Simulation summary

According to r2SCAN+U, CaYMo2O8 (I-4) has a m*_DOS (electrons) of 8.7 m_e, a NC (300 K) of 6.5e+20 cm⁻³, an energy of the next same-spin conduction band above the lowest conduction band of 0.02 eV, a valence band DOS mass of 26 m_e, a VB effective density of states at 300 K of 3.3e+21 cm⁻³ and an energy offset ΔE to the next same-spin valence band of 2.34 eV.